1. deposition of solid Ru from one RuH2(PF3)4(g) and 4 O3(g), releasing 4 POF3(g), H2(g) and 4 O2(g): r2SCAN+rVV10//rev-vdW-DF2 (remark: this method missed its lab check, putting depositions too far uphill) Δ_rG at 200 °C, p_i = 1 bar for every gas -19.09 eV, Δ_rG at 300 °C, p_i = 1 bar for every gas -19.61 eV, Δ_rG at 400 °C, p_i = 1 bar for every gas -20.12 eV
2. overall reaction Mo(PF3)6(g) + 6 H2(g) → Mo(s) + 4 PF3(g) + 2 PH3(g) + 6 HF(g): rev-vdW-DF2 (remark: this method missed its lab check, putting depositions too far uphill) Δ_rG at 300 °C, p_i = 1 bar for every gas 0.46 eV, Δ_rG at 400 °C, p_i = 1 bar for every gas -0.46 eV